Ga2LuAlO6 in R3 was studied in DFT (PBEsol), where its effective mass of electrons equals 0.31 m₀. Within rev-vdW-DF2, ordered W0.5Mo0.5Te2 in P-3m1 (+2% biaxial strain parallel to (0001)) (remark: doubtful) is found to have an effective mass of electrons of 0.78 m₀. Within DFT (PBEsol), a two-dimensional (2D) nanosheet of BiSbSe3 is found to have an effective mass of electrons of 0.11 m₀. GeSi2 in P3m1 (+2% strain applied along the [0001] axis) was studied in PW91, where its effective mass of electrons equals 0.29 m₀. Within r2SCAN+D3(BJ), spinel Y2CdS4 (-0.5% biaxial strain parallel to (001)) is found to have an effective mass of electrons of 0.26 m₀. Within DFT (PBEsol), ordered In0.5Ga0.5N in Cm is found to have an effective mass of electrons of 0.07 m₀. Hf3Sn3N8 in R-3m was studied in DFT (PBE) (remark: doubtful: the gap is so narrow that the bands may be inverted), where its effective mass of electrons equals 0.14 m₀. Pb2ZrTiO6 in Pmm2 was studied in LDA+U, where its effective mass of electrons equals 0.30 m₀. Pb4Zn2SeTe5 in Pm was studied in GLLB-SC (remark: doubtful), where its effective mass of electrons equals 0.41 m₀. ferroelectric LiNbO3 in R3c (+1% uniaxial strain along [11-20]) was studied in DFT (PBEsol) (remark: doubtful), where its effective mass of electrons equals 1.32 m₀. Within r2SCAN meta-GGA, Sc2GeSiO7 in Cm (same cell size and shape as In2GeSiO7) is found to have an effective mass of electrons of 2.20 m₀. Within DFT (PBE), Ca2TiSnO6 in Fm-3m (on the lattice of Sr2TiSnO6) (remark: doubtful) is found to have an effective mass of electrons of 2.29 m₀. Within DFT-LDA, ZnGeO2 in Cmc21 is found to have an effective mass of electrons of 0.34 m₀. Within r2SCAN meta-GGA, Al2TaVO8 in P2 is found to have an effective mass of electrons of 3.23 m₀. Ba2ZrTiO6 in P4/mmm was studied in PW91, where its effective mass of electrons equals 0.63 m₀. cubic perovskite YAlO3 in Pm-3m was studied in TPSS, where its effective mass of electrons equals 0.46 m₀. Within GLLB-SC, RbAu3Se2 in P-3m1 is found to have an effective mass of electrons of 0.41 m₀. Within r2SCAN meta-GGA, La4MgOS6 in P63mc (+2% uniaxial strain along [0001]) (remark: doubtful) is found to have an effective mass of electrons of 1.97 m₀. Within PBE+D3, ordered KI0.75Cl0.25 in Pm-3m is found to have an effective mass of electrons of 0.37 m₀. Within DFT (PBE), Sc2In3GaN6 in Cm is found to have an effective mass of electrons of 0.11 m₀. Within DFT (PBE), Au2PbS3 in Cc is found to have an effective mass of electrons of 0.35 m₀. Within r2SCAN meta-GGA, Pb6S5Se in C2/m (remark: doubtful) is found to have an effective mass of electrons of 0.17 m₀. Within r2SCAN meta-GGA, TiSiC2 in P3m1 (P3m1 order with 38% unlike pairs) is found to have an effective mass of electrons of 1.14 m₀. Within PW91, wurtzite AlN (+3.6% shear deformation between [0001] and [11-20]) is found to have an effective mass of electrons of 0.29 m₀.